When Ca-doped polar orthorhombic ZrO2 (Pca2₁) with Ca on 3.12% of cation sites and charge-compensating vacancies on 1.56% of O sites (film orientation (001), biaxial strain -3%, one Zr31CaO63 SQS, switching path: uniform, polar ↔ spacer layer swap) is calculated with DFT-PBEsol (remark: the same calculation in r2SCAN+rVV10 missed its lab check; real films switch at far lower fields), the intrinsic coercive field for forward switching, from the steepest slope of the energy path is 10.3 MV/cm and the E_c (intrinsic, max. path slope, backward) is 7.2 MV/cm.